r2SCAN run on HoPtIn [P-62m], (11-21) surface, ending in 2 Pt over 2 Ho and, on the other side, ending in PtIn over Ho finished: mean surface energy = 1.19 J/m², mean tensile surface stress averaged over directions = 1.4 N/m
r2SCAN run on orthorhombic YAlGe [Cmcm], (001) face, Al termination above YGe and, on the other side, YGe termination above Al finished: mean surface energy = 1.16 J/m², mean tensile surface stress averaged over directions = 1.2 N/m
r2SCAN run on tetragonal Sc6Ga2CO [P4/mmm], (001) face, Sc2O termination above ScGa and, on the other side, ScGa termination above Sc2C finished: mean surface energy = 1.37 J/m², mean tensile surface stress averaged over directions = 1.5 N/m
r2SCAN run on tetragonal Ti8GaC4 [I4/m], (110) face, Ga termination above Ti and, on the other side, Ti termination above C, Ti and Ti finished: mean surface energy = 2.29 J/m², mean tensile surface stress averaged over directions = 0.9 N/m
r2SCAN run on tetragonal Ba3Lu2O7 [I4/mmm], (101) face, Ba termination above O and, on the other side, O termination above Ba finished: mean surface energy = 0.86 J/m², mean tensile surface stress averaged over directions = 0.0 N/m
r2SCAN run on tetragonal U4Al7Si5 [I4/mmm], (001) face, 4 Al termination above 4 Al and, on the other side, Si termination above 3 Al finished: mean surface energy = 1.50 J/m², mean tensile surface stress averaged over directions = 0.7 N/m
r2SCAN run on rhombohedral Ca3TaO6 [R-3], (21-31) face, 2 O termination above Ta and, on the other side, O termination above O and CaO2 finished: mean surface energy = 0.67 J/m², mean tensile surface stress averaged over directions = 0.3 N/m
r2SCAN+rVV10 run on monoclinic Ag2HgSnTe3S [Cm], (11-1) face, Ag termination above Te and, on the other side, Te termination above Sn finished: mean surface energy = 0.39 J/m², mean tensile surface stress averaged over directions = 0.6 N/m
r2SCAN run on orthorhombic MgTi3Zn4 [Pmmm], (001) face, MgZn termination above TiZn and, on the other side, TiZn termination above TiZn and TiZn finished: mean surface energy = 1.38 J/m², mean tensile surface stress averaged over directions = 0.8 N/m
r2SCAN run on CrNiAs2 [Pnnm], (110) surface, ending in 0.25 As (out of As) over As and 2 Cr and, on the other side, ending in 0.75 As (out of As) over 2 Ni finished: mean surface energy = 1.12 J/m², mean tensile surface stress averaged over directions = 1.3 N/m
r2SCAN run on tetragonal Sc2CoIn [P4/mmm], (001) face, In termination above Sc and, on the other side, Sc termination above Co finished: mean surface energy = 1.36 J/m², mean tensile surface stress averaged over directions = 1.8 N/m
r2SCAN run on PdCrO2 [R-3m], (10-11) surface, ending in half a plane of Pd over half a plane of O, half a plane of Cr, half a plane of O and Pd and, on the other side, ending in half a plane of O over half a plane of Cr, half a plane of O, half a plane of Pd and O finished: mean surface energy = 1.93 J/m², mean tensile surface stress averaged over directions = 1.6 N/m
r2SCAN run on hexagonal ZrRhGa [P-62m], (10-10) face, half a layer of Ga termination above Rh and, on the other side, half a layer of Ga termination above ZrRhGa finished: mean surface energy = 1.94 J/m², mean tensile surface stress averaged over directions = 1.2 N/m
r2SCAN run on orthorhombic Ag3Zn5 [Cmmm], (010) face, AgZn3 termination above Ag and, on the other side, Ag termination above 2 Zn finished: mean surface energy = 0.92 J/m², mean tensile surface stress averaged over directions = 2.6 N/m
r2SCAN run on CuZr2S4 [Fd-3m], (100) surface, ending in half a plane of Cu over Zr2S4 finished: mean surface energy = 0.65 J/m², mean tensile surface stress averaged over directions = 0.2 N/m
r2SCAN+rVV10 run on monoclinic Cu2SiTe3 [Cc], (021) face, Cu termination above Te, Cu, Te and Cu and, on the other side, Te termination above Cu, Te and Si finished: mean surface energy = 0.58 J/m², mean tensile surface stress averaged over directions = -0.2 N/m
r2SCAN run on Fe5CoAl6 [P2/m], (011) surface, ending in Al over Fe, Al and Co and, on the other side, ending in Fe over Al and Fe finished: mean surface energy = 2.21 J/m², mean tensile surface stress averaged over directions = 1.4 N/m
r2SCAN run on tetragonal Zr5Ge4 [P41212], (001) face, Zr termination above Zr and Ge and, on the other side, Zr termination above Ge finished: mean surface energy = 1.82 J/m², mean tensile surface stress averaged over directions = 1.6 N/m
r2SCAN+rVV10 run on tetragonal CuCd2GaSe4 [I-42m], (110) face, CuGaSe2 termination above Cd2Se2 and, on the other side, Cd2Se2 termination above CuGaSe2 finished: mean surface energy = 0.51 J/m², mean tensile surface stress averaged over directions = 0.5 N/m
r2SCAN run on MgCd2S3 [Cmc21], (110) surface, ending in Cd2S2 over MgCdS2 and, on the other side, ending in MgCdS2 over MgCdS2 finished: mean surface energy = 0.49 J/m², mean tensile surface stress averaged over directions = 0.1 N/m
r2SCAN+rVV10 run on monoclinic SnMoO2 [C2/m], (001) face, Sn termination above O and, on the other side, O termination above Mo finished: mean surface energy = 0.74 J/m², mean tensile surface stress averaged over directions = 0.3 N/m
r2SCAN run on cubic Ca6InO8 [Fm-3m], (111) face, 3 O termination above Ca3In and, on the other side, O termination above 3 Ca finished: mean surface energy = 1.58 J/m², mean tensile surface stress averaged over directions = -1.4 N/m
r2SCAN run on triclinic TiV15O24 [P1], (010) face, 2 O termination above 2 V, 2 O, 2 V, 2 O, 2 O, 2 V, 2 O, 2 V, 2 O, 2 O, 2 V, 2 O, 2 V, 2 O, 2 O and TiV and, on the other side, 2 O termination above 2 V, 2 O and TiV finished: mean surface energy = 1.84 J/m², mean tensile surface stress averaged over directions = -0.7 N/m
r2SCAN run on hexagonal SrAlSi [P-6m2], (0001) face, Sr termination above AlSi and, on the other side, AlSi termination above Sr finished: mean surface energy = 0.90 J/m², mean tensile surface stress averaged over directions = 1.1 N/m
r2SCAN run on orthorhombic La4AlSi3 [Pmm2], (100) face, La2AlSi termination above La2Si2 and, on the other side, La2Si2 termination above La2AlSi finished: mean surface energy = 0.93 J/m², mean tensile surface stress averaged over directions = 1.8 N/m
r2SCAN run on rhombohedral Fe6Si [R-3m], (10-11) face, Fe termination above Fe and Si and, on the other side, Fe termination above Fe, Fe, Fe and Si finished: mean surface energy = 2.57 J/m², mean tensile surface stress averaged over directions = 1.4 N/m
r2SCAN run on rhombohedral HfRh4Al3 [R-3m], (0001) face, half a layer of Rh termination above Al, Rh, Al, Rh and Hf and, on the other side, half a layer of Rh termination above Al, Rh and Hf finished: mean surface energy = 2.05 J/m², mean tensile surface stress averaged over directions = 1.4 N/m
r2SCAN+rVV10 run on hexagonal Y6GaBi2 [P-62m], (0001) face, Y3Ga termination above Y3Bi2 and, on the other side, Y3Bi2 termination above Y3Ga finished: mean surface energy = 1.25 J/m², mean tensile surface stress averaged over directions = 1.2 N/m
r2SCAN run on orthorhombic BaAl2Si2 [Pnma], (101) face, Si termination above Al and Si finished: mean surface energy = 0.86 J/m², mean tensile surface stress averaged over directions = 0.4 N/m
r2SCAN+rVV10 run on hexagonal ordered InTe0.5Se0.5 [P-6m2], (0001) face, Te termination above In and, on the other side, Se termination above In finished: mean surface energy = 0.13 J/m², cleavage energy = 15.8 meV/Å², mean tensile surface stress averaged over directions = 0.1 N/m
r2SCAN run on La2Ir3Ge5 [Ibam], (110) surface, ending in Ge over 2 Ir and, on the other side, ending in La over 2 Ge finished: mean surface energy = 1.35 J/m², mean tensile surface stress averaged over directions = 1.0 N/m
r2SCAN run on SrMg2InGe [I4mm], (001) surface, ending in half a plane of Sr over Ge and, on the other side, ending in half a plane of Sr over In finished: mean surface energy = 0.91 J/m², mean tensile surface stress averaged over directions = 0.9 N/m